At the rev-vdW-DF2 level, HCOOH(ads) → COOH(ads) + H(ads) on Ru(10-15) at a PhEt precoverage of 1.8 nm⁻² (1.69 nm² cell, PhEt: ethylbenzene) (remark: this method missed its lab check on clean surfaces' barriers; the saddle is mainly another motion than the bond's breaking) shows an Ea of the reverse step, with the products adsorbed apart as the reference of 0.77 eV.
At the optB88-vdW//rev-vdW-DF2 level, N2H4(ad) → 2 NH2(ad) on Mo(321) (CH2CHCH2 precoverage: 2.7 nm⁻²) (1.11 nm² of surface per periodic cell) (remark: the same calculation in rev-vdW-DF2 missed its lab check on clean surfaces' barriers) shows an Ea of the reverse step, with the products adsorbed apart as the reference of 3.38 eV and a change in apparent activation energy relative to the clean surface, both measured from the gas phase of 0.50 eV.
According to RPBE//rev-vdW-DF2, decomposition of SiHCl3* to SiHCl2* + Cl* on Co/Si-terminated CoSi(100) preloaded with 1.9 (Cp)/nm² (1.56 nm² of surface per periodic cell) (remark: DFT didn't follow the whole path) has an Ea of the reverse step, with the products adsorbed apart as the reference of 1.41 eV.